| crystal | method | remark | reversible work per unit area to separate the interface into two free surfaces [J m⁻²] | work of adhesion (capped at twice the metal surface energy) [J m⁻²] | equilibrium contact angle [deg] |
|---|---|---|---|---|---|
| valentinite-structured Sb₂O₃(100)–Au(111) interface | r2SCAN+rVV10 | this method failed a lab check: a work of adhesion's change between two substrates | 0.500 | 0.495 | 127 |